Computed values

Task: estimate the r²SCAN result for ordered NiSb0.5As0.5 (Pbcm).
Answer: absorption of a small sphere in water (400 to 700 nm) 21 μm²/μm³ and absorption of a small sphere in water (700 to 1350 nm) 4.3 μm²/μm³